| compound | space group | case | method | remark | magnetization M [μ_B/atom] |
|---|---|---|---|---|---|
| RuCo4NiPt2 | R-3m, no. 166 | - | DFT (r2SCAN) | - | 1.44 |
| PbCoS2 | P4/nmm | spins alternating (100) planes | DFT-PBEsol | doubtful | 0.00 |
| Ir3Co | I4/mmm | - | DFT (LDA) | - | 0.00 |
| Cr4Fe | I4/m, no. 87 | - | BLYP | - | 0.34 |
| HfZr3Co4Pd4In4 | P-43m, no. 215 | lattice fixed to that of HfZr3Co4Ni4In4 | DFT (LDA) | - | 0.14 |
| FeNiF6 | R-3, no. 148 | - | DFT (r2SCAN) | doubtful: the cells may be in different spin or electronic states, so their differences needn't come from the stated change | 0.75 |
| MnFePtPd | Imm2, no. 44 | - | hybrid DFT (HSE06) | doubtful: it relaxed to a cell whose proportions differ from the given one's by over 8% | 0.00 |
| manganese aluminum boride MAB phase | Cmmm, no. 65 | biaxial ε_∥ = +1.2%, (100) plane | DFT-PBEsol | - | 0.17 |
| Co3Al4 | I4/mmm, no. 139 | - | hybrid DFT (HSE06) | - | 0.51 |
| CrNi3 | P63/mmc, no. 194 | - | DFT (r2SCAN) | not the ground state | 0.53 |
| CrPt6Ga | P4/mmm, no. 123 | - | DFT (r2SCAN) | - | 0.37 |
| Mg2TiPN4 | Fmm2, no. 42 | - | vdW-DF-C09 | - | 0.00 |
| Sc2VAlO6 | R3, no. 146 | - | AM05 | - | 0.20 |
| Sc2NiVO6 | R3, no. 146 | - | vdW-DF-cx+U | - | 0.30 |
| TaMnSe5 | P21/m, no. 11 | uniaxial strain ∥ [010]: +0.75% | rVV10 | not the ground state | 0.52 |
| NaCl-type neptunium monosulfide | - | biaxial ε_∥ = +1.6%, (001) plane | DFT (LDA) | - | 1.87 |